Nb2VWC3 (space group R3m), neutral Nb-on-W antisite, 28-atom cell, from the pure elements | rMS-RPBEl (remark: doubtful: it includes the strain energy of another functional's geometry) | formation energy -1.82 eV
monoclinic B₃NPAs (space group #8), neutral N(As) defect, 24-atom cell, from the pure elements | DFT-PBEsol (remark: doubtful: this method may have relaxed the cell to another structure than the given one) | formation energy -0.68 eV
monoclinic In₃Ga₅Se₆S₂ (space group #6), neutral V(Se) defect (site 5 of 6), 32-atom cell, from the pure elements | optB88-vdW (remark: doubtful: it includes the strain energy of another functional's geometry) | formation energy 1.67 eV
orthorhombic Ti₂TaSi₆ (space group #21), neutral V(Si) defect (10-fold site), 36-atom cell, from the pure elements | DFT (r2SCAN) | formation energy 2.78 eV
trigonal CaScPt₂Ga₂ (space group #164), neutral Sc(Pt) defect, 36-atom cell, from the pure elements | DFT (r2SCAN) | formation energy 2.59 eV
orthorhombic Y₂PtPd₅ (space group #55), neutral Pt(Y) defect, 32-atom cell, from the pure elements | hybrid DFT (HSE06) (remark: doubtful: it includes the strain energy of another functional's geometry) | formation energy 4.18 eV
Cs2Hg3Se4 (space group C2/m), neutral Se-on-Hg antisite (next to 2 Se), 36-atom cell, from the pure elements | DFT-PBEsol | formation energy 1.10 eV
trigonal IrRhNiAl₃ (space group #156), neutral V(Ir) defect, 36-atom cell, from the pure elements | TPSS (remark: doubtful: it includes the strain energy of another functional's geometry) | formation energy 1.66 eV